Calculated properties

According to r2SCAN meta-GGA, interfacial Ti in the Rh(111)/Si3N4(0001) coincidence interface (beta polymorph of Si3N4) (interfacial solute density of one atom per 1.56 nm², 25:3 surface cells in coincidence at 30°, Si3N4 side strained by 2% and 2%) (remark: not checked against measurements; an idealized interface, with no sites tried inside the Si3N4) has a segregation energy from a substitutional site in bulk Rh (negative if bound) (most stable site) of -0.51 eV.

According to DFT (PBEsol), Co-doped Σ9 (221)[1-10] symmetric tilt grain boundary of fcc Rh (solute coverage of one atom per 0.87 nm²) (remark: the same calculation in r2SCAN missed its lab check) has a segregation energy from a substitutional site in bulk Rh (negative if bound) (most stable site) of -0.17 eV.